Computed values

Si vacancy near the interface of SiO2 on Si(001) under 1.5% biaxial tension, 7.6 Å into the Si from interface 1, at a site bonded to 4 Si by TASK (remark: one site in one model; one charge is only metastable; the defect moves or rebonds away from this site; the same calculation in HSE06 missed its lab check) -> transition level above valence band of Si (-1/-2) 0.76 eV
nitrogen vacancy near the Si3N4/Si(111) interface, 3.6 Å from interface 2 in a-Si3N4, coordinated by 3 Si by r2SCAN meta-GGA (remark: one site in one model; one charge is only metastable; the glass itself may hold the carrier; the carrier is trapped on other atoms nearby; not converged with the cell's size; the same calculation in HSE06 missed its lab check) -> transition level above valence band of Si (+3/+2) -0.28 eV
nitrogen vacancy near the Si4O5N2/Si(001) interface, 4.1 Å from interface 1 in a-Si4O5N2, coordinated by 3 Si by HISS (remark: one site in one model; the defect moves or rebonds away from this site; includes a wider rearrangement of the stack; the same calculation in HSE06 missed its lab check) -> transition level above valence band of Si (+1/-1) 1.12 eV
Si_2O≡Si dangling bond near the interface in Si(001)/SiO2/HfO2, distance from interface 1 0.6 Å, within Si, upper (001) face adjoining SiO2 by HSE06 hybrid DFT (remark: one site in one model; one charge is only metastable; this method failed its lab check) -> transition level above valence band of Si (0/-1) 1.35 eV
V_O near the interfaces of a Hf0.5Zr0.5O2/SiO2 bilayer on Si(001), 1.8 Å into the amorphous Hf0.5Zr0.5O2 from interface 3, the second interface of SiO2 with Hf0.5Zr0.5O2, at a site bonded to 1 Hf + 1 Si by r2SCAN meta-GGA (remark: one site in one model; one charge is only metastable; not converged with the cell's size; the same calculation in HSE06 missed its lab check) -> transition level above valence band of Si (+1/0) -2.01 eV